First-principles data

DFT (PBEsol) gives tetragonal In₅P₄Sb in I4̄m2, tetragonal a frequency of the lowest Γ-point optical mode (negative values denote imaginary frequencies) of 35.81 cm⁻¹, an average lattice thermal conductivity at room temperature of 13.12 W/m·K, a κ_lat ⊥ c at room temperature of 15.69 W/m·K and a κl,avg (300 K, no isotope scattering) of 13.17 W/m·K.